Calculated properties

When Ti3FeN (Cmcm) is calculated with GGA-PBEsol, the formation energy is -0.99 eV per atom.
We ran r²SCAN on SrCaInN (Cmcm, #63) and found that its formation energy is -0.77 eV per atom.
We ran vdW-DF3-opt2 on ScAsTe (Pnma) (remark: doubtful: it includes the strain energy of another functional's geometry) and found that its formation energy is -1.03 eV per atom.
We ran r²SCAN on Ba$_2$Na$_2$SeSF$_2$ (Imma, #74) and found that its formation energy is -2.65 eV per atom.
We ran r²SCAN+D3(BJ) on rutile-type SiO$_2$ and found that its formation energy is -2.94 eV per atom. Experiment gives it a formation enthalpy of -874.4 kJ/mol (stishovite, 298 K).
We ran r²SCAN+SOC on Ti$_2$TaGe$_6$ (C222, #21) (remark: doubtful: it includes the strain energy of another functional's geometry) and found that its formation energy is -0.34 eV per atom.
When LaAgSeTe (P2$_1$/c, #14) is calculated with LDA (remark: doubtful: it includes the strain energy of another functional's geometry), the formation energy is -1.20 eV per atom.
When In$_5$PAs$_2$Sb$_2$ (Imm2, #44) is calculated with LDA (remark: doubtful: it includes the strain energy of another functional's geometry), the formation energy is -0.15 eV per atom.
When Sr$_2$Pd (Pnma, #62) is calculated with HSE (remark: doubtful: it includes the strain energy of another functional's geometry), the formation energy is -0.47 eV per atom.
When Zr$_3$TaS$_8$ (R$\bar{3}$m, #166) is calculated with HSE06+D3(BJ) (remark: doubtful: it includes the strain energy of another functional's geometry), the formation energy is -1.66 eV per atom.
When IrCo (R$\bar{3}$m, #166) is calculated with LDA (remark: doubtful: it includes the strain energy of another functional's geometry), the formation energy is 0.12 eV per atom.
When WAlO$_4$ (C2/m, #12) is calculated with r²SCAN, the formation energy is -2.71 eV per atom.
When BaGeO3 (P212121) is calculated with GGA-PBEsol, the formation energy is -2.39 eV per atom.
We ran OFR2 on Au$_3$Ag$_7$ (C2/m, #12) (remark: doubtful: it includes the strain energy of another functional's geometry) and found that its formation energy is -0.05 eV per atom.
When Ag$_6$SnSO$_8$ (I4$_1$/amd, #141) is calculated with PBEsol+D3(BJ) (remark: doubtful: it includes the strain energy of another functional's geometry), the formation energy is -0.64 eV per atom.
When Hg2Zn5Cd3S2Te8 (P1) is calculated with r²SCAN, the formation energy is -0.53 eV per atom.
When Mg$_3$ZnIn (C2/m, #12) is calculated with PBEsol+D3(BJ) (remark: doubtful: it includes the strain energy of another functional's geometry), the formation energy is -0.07 eV per atom.
When CsK3NiO4 (Cm) is calculated with optPBE-vdW (remark: doubtful: it includes the strain energy of another functional's geometry), the formation energy is -1.27 eV per atom.
When Sc$_4$P$_3$S (Cmmm, #65) is calculated with vdW-DF3-opt2, the formation energy is -1.76 eV per atom.
We ran r²SCAN+D3(BJ) on Ti5Rh4Pd (P4/mmm) and found that its formation energy is -0.75 eV per atom.
We ran rVV10 on WV$_3$Se$_8$ (Cm, #8) and found that its formation energy is -0.59 eV per atom.
When In$_4$TaNb$_3$O$_{16}$ (C2, #5) is calculated with MACE-MPA-0 (machine-learned potential), the formation energy is -2.35 eV per atom.
When CsHg$_2$InSe$_4$ (I222, #23) is calculated with PET-MAD-S 1.6+D3(BJ) (machine-learned potential), the formation energy is -0.70 eV per atom.
We ran r²SCAN+SOC on NbAuAl (I4mm, #107) and found that its formation energy is -0.36 eV per atom.